First-principles data

When Ba4Ta2O9 in P321 is calculated with r²SCAN, the bulk elastic modulus is 81 GPa.
We ran GGA-PBEsol on LaCoSi in #129 and found that its bulk elastic modulus is 59 GPa.
When Ca₃MgTe₄ in #166 is calculated with r2SCAN+rVV10, the bulk elastic modulus is 44 GPa.
We ran r2SCAN+rVV10 on Hf₉PdZn₃Pb in #99 and found that its bulk elastic modulus is 119 GPa.